PBEsol on r2SCAN+rVV10 geometries predicts that a substrate-free Hf0.5Zr0.5O2 film 8 cation layers thick, cut parallel to the (201) plane of the antipolar Pbca crystal (orientation given in the axes of a 10.0 × 5.2 × 5.1 Å cell, Hf planes alternating with Zr planes, 6 H2O per surface, in-plane cell area 75 Å²) (remark: not checked against measurements) has a total energy referenced to the bulk monoclinic (P21/c) crystal and isolated H2O molecules at T = 0 K of -15.5 meV per cation and an energy of the parent bulk crystal relative to the bulk monoclinic (P21/c) phase of 40.9 meV per cation.